DFT results

GGA-PBEsol predicts that FeCo₂Ga₃ intermetallic (space group P4/mmm, tetragonal) has a mean atomic volume of 11.5 A^3/atom.

r²SCAN predicts that NaAgC2 (space group P42/mmc) has a mean atomic volume of 21.8 A^3/atom.